Calculations on an O atom (bonded to 1 In, 1 Ga and 2 Zn; 2.87 Å from the defect) at an O vacancy holding two H (charge +2; as one H on metal and a hydroxyl; the missing O was bonded to 1 In and 2 Ga; nearest metals Ga at 1.9 Å, In at 2.1 Å, Ga at 2.5 Å, In at 3.1 Å and Ga at 3.5 Å) in amorphous In-Ga-Zn oxide (In:Ga:Zn = 2:3:1) with LAK on r2SCAN geometries (remark: such values missed their lab check; a learned potential made the glass) yield a nuclear quadrupole coupling constant C_Q of ¹⁷O of -1.59 MHz.
With r2SCAN ΔSCF on r2SCAN+rVV10 geometries, we obtain for a surface O atom (bonded to 2 La, and to Zr of the adsorbate; 0.3 Å below the adsorbate-free surface's top heavy atom) beside the adsorbed product of the step O-H* + Zr(NMe2)4 → O-Zr(NMe2)3* + HNMe2 on hydroxylated h-La2O3(0001) with 10.0 OH nm⁻² (coverage 0.83 per nm²) (remark: its lab check passed, but had no case like this; one of several forms of this termination; the surface is metastable, as it has a lower form; the substrate's O line converged slowly; the product may have lower forms; a little less sure, as it converged slowly) an O 1s binding energy shift relative to the substrate peak of 0.25 eV and a final-state term of ΔEB(O 1s) relative to the substrate peak of 0.19 eV.
With r2SCAN+rVV10, we obtain for the reaction O-H* + GeF4 → O-GeF3* + HF (first ligand exchange) on α-cristobalite SiO2(101) with a single-silanol surface concentration of 4.9 × 10¹⁴ cm⁻² (1.63 nm² cell) a newly formed Ge–O bond distance in the final state of 1.71 Å and a newly formed H–O bond distance in the final state of 0.97 Å.
With transition-state theory on PBEsol with r2SCAN+rVV10's prefactor, we obtain for a single Ta adatom on Cu(110) under 3% of biaxial tension (remark: not checked against measurements; the adatom is metastable, as it's lower once it enters or rearranges the surface) a jump rate per path in the next-easiest direction after the easiest at 25 °C of 1.6e-21 s⁻¹, a jump rate per path in the next-easiest direction after the easiest at 100 °C of 7.2e-15 s⁻¹, a jump rate per path in the next-easiest direction after the easiest at 250 °C of 2.7e-07 s⁻¹ and a jump rate per path in the next-easiest direction after the easiest at 400 °C of 0.0044 s⁻¹.